DFT results

r²SCAN molecular dynamics run on monolayer WSe2, one impact of a neutral 25 eV Ar atom, incident along the normal, aimed at a point 0.1 Å from the highest W atom, on a line that passes 1.84 Å from Se at the top and 1.87 Å from Se at the top, slab at 0 K, depths below the host's highest atom, negative above it (remark: one trajectory, not a mean) finished: projectile dNN (t = 1.2 fs) = 3.88 Å, projectile dNN (t = 7.1 fs) = 3.33 Å, projectile dNN (t = 13.1 fs) = 2.81 Å, projectile dNN (t = 19.2 fs) = 2.37 Å, projectile dNN (t = 26.4 fs) = 2.08 Å, projectile dNN (t = 42.9 fs) = 1.91 Å